t-ZrO<sub>2</sub> (001) slab in vacuum (P42/nmc, 7 cation layers), Miller indices referred to a 3.6 × 3.6 × 5.2 Å cell, clean surface
functional: r²SCAN+rVV10
remark: this method missed its lab check
(d_1,2 − d<sub>bulk</sub>)/d<sub>bulk</sub> for cation planes numbered from the surface (mean over both sides of the slab): 1.7 %
(d_2,3 − d<sub>bulk</sub>)/d<sub>bulk</sub> for cation planes numbered from the surface (mean over both sides of the slab): 0.8 %
(d_3,4 − d<sub>bulk</sub>)/d<sub>bulk</sub> for cation planes numbered from the surface (mean over both sides of the slab): 0.5 %

polar o-phase (Pca21) HfO<sub>2</sub> (100) film with 6 layers of metal ions and vacuum on both sides, polar along c, peroxide formed by adding 1 O to each face of the 25 Å² cell
functional: r²SCAN+rVV10
remark: not checked against measurements
(d_1,2 − d<sub>bulk</sub>)/d<sub>bulk</sub> for cation planes numbered from the surface (mean over both sides of the slab): 0.4 %
(d_2,3 − d<sub>bulk</sub>)/d<sub>bulk</sub> for cation planes numbered from the surface (mean over both sides of the slab): 0.7 %
(d_3,4 − d<sub>bulk</sub>)/d<sub>bulk</sub> for cation planes numbered from the surface (mean over both sides of the slab): 0.4 %

t-Hf<sub>0.5</sub>Zr<sub>0.5</sub>O<sub>2</sub> (100) slab in vacuum (P42/nmc, 8 cation layers), bare slab biaxially strained by +3%, Hf and Zr on alternating cation planes, indices based on a 3.6 × 3.6 × 5.2 Å unit cell
functional: r²SCAN+rVV10
remark: this method missed its lab check; it may have no barrier to the lower form; only metastable
(d_1,2 − d<sub>bulk</sub>)/d<sub>bulk</sub> for cation planes numbered from the surface (mean over both sides of the slab): -10.8 %
(d_2,3 − d<sub>bulk</sub>)/d<sub>bulk</sub> for cation planes numbered from the surface (mean over both sides of the slab): 2.8 %
(d_3,4 − d<sub>bulk</sub>)/d<sub>bulk</sub> for cation planes numbered from the surface (mean over both sides of the slab): -4.1 %
(d_4,5 − d<sub>bulk</sub>)/d<sub>bulk</sub> for cation planes numbered from the surface (mean over both sides of the slab): 4.1 %